Compound, Space group, Case, Method, "Shortest Mn-P distance (among the unstrained crystal's neighbours, at the highest stress) [Å]", "Longest Mn-P distance (among the unstrained crystal's neighbours, at the highest stress) [Å]", "Shortest In-P distance (among the unstrained crystal's neighbours, at the highest stress) [Å]", "Longest In-P distance (among the unstrained crystal's neighbours, at the highest stress) [Å]"
InP, F-43m, "ordered alloy with Mn on 1 of 8 In sites, neutral In7MnP8 cell of symmetry F-43m, in tension along [111], other stresses relaxed", r²SCAN, 2.47, 2.86, 2.56, 2.93